{"compound": "O vacancy close to the o-Hf0.5Zr0.5O2(100)/a-SiO2 heterointerface", "system": "0.6 Å into the amorphous SiO2 from interface 1, total charge +2, reaction: H in the O vacancy + H on a nearby anion → the vacancy + H2", "method": "HSE", "remark": "one path at one site in one model; the climb out of an intermediate well exceeds this barrier; more than one step, with one saddle converged; the products have a lower arrangement; not checked against measurements", "reverse barrier [eV]": 0.53}
{"compound": "Rh(CH2CHCH2)(CO)* on Si-terminated RhSi(011) (MnP prototype, b < a < c) at a preadsorbed Cl coverage of 6.3 nm⁻²", "system": "slab cell with a surface area of 1.58 nm²", "method": "rev-vdW-DF2", "remark": "this method missed its lab check on clean surfaces; it binds differently on the clean surface", "change in E_ads with respect to the pristine surface (positive = less strongly bound) [eV]": 0.41}
{"compound": "cubic CeO2", "system": "substitutional Rh on the Ce site", "method": "DD-RSH-CAM", "E_ZPL (hole capture, initial charge -2) [eV]": 2.61, "Franck–Condon shift for hole capture at charge -2 [eV]": 0.76, "mean phonon energy ħω for hole capture at q = -2 [meV]": 65, "lower limit of the Huang-Rhys parameter for hole capture at q = -2": 11.7, "classical barrier ΔEb for non-radiative hole capture in the -2 charge state [eV]": 1.13, "emission peak energy for radiative hole capture in charge state -2 [eV]": 1.85}
{"compound": "N on O's site near the interface of amorphous Al2O3 on amorphous InGaZnO4", "system": "5.2 Å into the amorphous Al2O3 from interface 2, at a site bonded to 3 Al", "method": "HISS", "remark": "one site in one model; one charge is only metastable; a nearby site is lower; a lower state of another sort isn't counted; includes a wider rearrangement of the stack; not converged with the cell's size; an unsure charge correction; the same calculation in HSE06 missed its lab check", "(+4/+3) charge transition level above the VBM of amorphous InGaZnO4 [eV]": 3.61}
{"compound": "monoclinic HfO2", "space_group": "P21/c, #14", "system": "complex of substitutional C on the O site and substitutional W on the Hf site, lowest-energy structure taken separately for each charge", "method": "HSE", "remark": "not checked against measurements", "lowest eigenvalue of the elastic dipole tensor in charge state 0 (positive for lattice expansion) [eV]": -3.1, "intermediate eigenvalue of the elastic dipole tensor in charge state 0 (positive for lattice expansion) [eV]": -2.3, "maximum eigenvalue of the elastic dipole tensor Pij for q = 0 (positive = expansive) [eV]": 2.2}
{"compound": "a free-standing (101) film of 6 cation layers cut from anatase (I41/amd) TiO2", "system": "2×1 cell, bare, doped with 1 Si for Ti per 39 Å² cell, dopants in the outermost cation layer", "method": "one-shot HSE06 on r2SCAN+rVV10 orbitals and geometries", "remark": "the same calculation in r2SCAN+rVV10 missed its lab check", "silicon segregation energy ΔE_seg (zero at the film center, negative = more stable) [eV per Si]": 0.032}
{"compound": "amorphous InGaZnO_x (In/Ga/Zn molar ratio 1/1/4)", "system": "mean spectrum of 8 random O atoms, melt-quench model no. 5, without defects, 1 eV smearing, energy calibration from the experimental ZnO peak position", "method": "r2SCAN with a full core hole", "remark": "not checked against measurements; a learned potential made the glass", "σ_peak of the O K-edge absorption (single peak) [Mb]": 0.94}
{"compound": "In2O3 (amorphous)", "system": "O atom (bonded to 4 In at 2.11 to 2.33 Å), defect-free, melt-quenched sample 6", "method": "r²SCAN", "remark": "such values missed their lab check; a learned potential made the glass", "¹⁷O QCC (C_Q) [MHz]": 1.75, "asymmetry parameter of the nuclear quadrupole interaction": 0.06}